First-principles data

- amorphous SiO2 with 4.1 OH per nm², (benzene)(1,3-cyclohexadiene)ruthenium adsorbed on a full inhibitor layer of (dimethylamino)trimethylsilane (bound by SiMe3(NMe2) + H* → SiC3H9* + C2H7N; 2.8 per nm²), 1.45 nm² cell: transition-state theory on ωB97M-V//r2SCAN+rVV10 (remark: not checked against measurements; one patch of a glass that a learned potential made; the slab has a lower form; with estimated vibrations) activation energy for molecular desorption from the Arrhenius equation at 250 °C 0.66 eV, 150 °C rate constant for desorption as the intact molecule, as log10(k/s⁻¹) 10.1, 250 °C rate constant for desorption as the intact molecule, as log10(k/s⁻¹) 11.6, 350 °C rate constant for desorption as the intact molecule, as log10(k/s⁻¹) 12.6
- CH3CH(ads) → CH3(ads) + CH(ads) on TaSi2(10-12) with Si termination: harmonic transition-state theory on r2SCAN+rVV10//rev-vdW-DF2 (remark: the same calculation in rev-vdW-DF2 missed its lab check on barriers) log10 k_fwd (s⁻¹) at 200 °C -4.9, log10 k_fwd (s⁻¹) at 300 °C -1.7, log10 k_fwd (s⁻¹) at 400 °C 0.6, log10(k_rev/s⁻¹) at 300 °C, per site at unit coverages -7.6
- rhombohedral Al4C3: rev-vdW-DF2 maximum phonon frequency without LO-TO splitting 847 1/cm, zero-point energy 0.085 eV atom⁻¹, vibrational contribution to the molar entropy at 298 K, per mole of formula units 91.9 J/(mol K)
- amorphous gallium zinc oxide with an atomic Ga:Zn ratio of 2:1, Ga atom (neighbours O at 1.85, 1.88, 1.89 and 1.96 Å; H at 1.88 and 2.13 Å; nearest metal Ga at 2.98 Å; 1.88 Å from the defect) at an O vacancy holding two H (charge +1; as two H on metals; the missing O was bonded to 2 Ga and 1 Zn; nearest metals Zn at 1.8 Å, Ga at 1.9 Å, Ga at 2.2 Å, Ga at 3.0 Å and Ga at 3.3 Å): r2SCAN (remark: a learned potential made the glass; the structure isn't a minimum in HSE06; this form is never the stable one in HSE06) s-channel spin population in the atom's projector augmented-wave sphere -0.003 electrons, l = 1 projected spin population in the atom's PAW augmentation sphere 0.002 electrons, net spin of d character in the atom's projector augmented-wave sphere 0.012 electrons
- Si0.5Ge0.5(001)-(2×1) with H background coverage around the reaction site, reaction SiHCl3(g) → SiHCl2* + Cl* (dissociative adsorption) at the two atoms of one dimer (bare Si and bare Si), surface cell area 2.46 nm²: transition-state theory on r2SCAN+rVV10 (remark: this method missed its lab check on barriers; one random arrangement of the alloy) log10 of the rate constant in s⁻¹ from the adsorbed state at 800 °C 10.6, log10 of the rate constant in s⁻¹ from the adsorbed state at 1000 °C 10.8
- gas-phase reaction TaHF4 → TaF4 + H: ωB97M-V//PBE0-D3(BJ) (remark: not checked against measurements) BDE at 298 K 285.4 kJ/mol, G(products) − G(reactants) at 298 K and 1 bar 251 kJ/mol, G(products) − G(reactants) at 500 K and 1 bar 227 kJ/mol, G(products) − G(reactants) at 700 K and 1 bar 203 kJ/mol
- gaseous Al(NH2)3: PBE0-D3(BJ) (remark: a structure keeps a stray imaginary mode) Al-N bond length (central atom to ligand) 1.771 Å, partial charge on the central Al from IAO population analysis 1.31 e, Q_Bader of the central Al 2.46 e
- an isolated pair of neutral As and Ta atoms, lowest electronic state found, relative to the separate atoms: scalar-relativistic Hartree-Fock (remark: not checked against measurements) interaction energy at a separation of 0.8 Å 485.5 eV, interaction energy at a separation of 0.9 Å 299.4 eV
- Ru(acac)2(CO) adsorbed on Ru(10-15), acac: acetylacetonate: rev-vdW-DF2 r(Ru–C) within the adsorbate 2.04 Å
- crystalline Si3Ge (P-4m2) with 1.9×10²⁰ cm⁻³ of As impurities at 1.56% Ge-site occupancy, atomically ordered alloy, neutral dopants on a regular lattice, r2SCAN cell of the dopant-free crystal, SOC off: TASK on r2SCAN geometries (remark: not checked against measurements) Fermi energy measured from the bottom of the conduction band for rigid filling of the undoped host bands with as many electrons 0.267 eV, DOS(EF) of the pristine host under equivalent rigid-band electron doping 1.8e+21 per eV per cm³
- corundum (Al2O3), S_O, total spin moment of 1 μB in the +1 charge state and 0 μB in the 0 charge state: DD-r2SCAN (remark: one charge is never the lowest (negative U); such values missed their lab check) Eem for electron capture at q = +1 (vertical, if radiative) 6.08 eV, E_abs for electron photoemission to the conduction band from q = 0 (vertical) 8.65 eV, vertical luminescence energy for valence-band hole capture, initial defect charge 0 1.50 eV, vertical excitation energy from the VBM to the defect level, initial charge state +1 4.07 eV
- free-standing ZrO2 slab (parent phase: monoclinic P21/c, orientation: (001), cation layers: 6), 27 Å² surface cell, 1 H2O added to each of the top and bottom faces: r2SCAN+rVV10 (remark: not checked against measurements) Δd_1,2/d_bulk (cation layers counted from the surface, average of both surfaces) 0.9 %, Δd_2,3/d_bulk (cation layers counted from the surface, average of both surfaces) 0.6 %, Δd_3,4/d_bulk (cation layers counted from the surface, average of both surfaces) 0.7 %
- H2 adsorbed at the Ni-terminated (100) face of δ-Ni2Si, with axes b < a < c: rev-vdW-DF2 (remark: this method missed its lab check) E_ads (negative if bound) -0.58 eV
- wurtzite AlN:Mg (6.25% of cation sites) with compensating N vacancies (2.08% of N sites), zero pressure, one Al45Mg3N47 SQS: r2SCAN+rVV10 ε11^S (static, ⊥ c) 7.89, low-frequency dielectric constant for E ∥ c, clamped cell 9.35
- 2H-WS2, Re_W: DD-RSH-CAM minimum Re–S interatomic distance in charge state +1 2.37 Å, off-center displacement of Re (charge state +1) 0.00 Å, minimum Re–S interatomic distance in charge state 0 2.35 Å, off-center displacement of Re (charge state 0) 0.14 Å, minimum Re–S interatomic distance in charge state -1 2.33 Å, off-center displacement of Re (charge state -1) 0.28 Å
- InGaZnO4 (amorphous), O atom (bonded to 1 In, 1 Ga and 1 Zn; 2.78 Å from the defect) at interstitial H (charge +1; as a hydroxyl; nearest metals Zn at 2.5 Å, Zn at 2.5 Å, In at 2.6 Å, Zn at 2.7 Å and Ga at 3.1 Å): r2SCAN (remark: not checked against measurements; a learned potential made the glass; includes a lasting rearrangement of the glass; without the cell's charged background, about 0.2 eV higher per unit of positive charge; with the core hole its sign may differ) initial-state O 1s binding energy relative to the average for oxygen in the defect-free film -0.02 eV, initial-state O 1s core-level binding energy shift relative to the same atom in the defect-free structure -0.01 eV